indium vanadate-V, -1.5% equibiaxial strain in (100) by HSE06 → calculated band gap 3.14 eV
Hf2TiS2Se4 (space group P-3m1) by HSE12s → calculated band gap 0.58 eV
TiAl2 (space group Cmcm), cell parameters taken from MoAl2 by HSEsol → calculated band gap 0.00 eV
Sr2CaS3 (space group P-3m1) by WC → calculated band gap 2.32 eV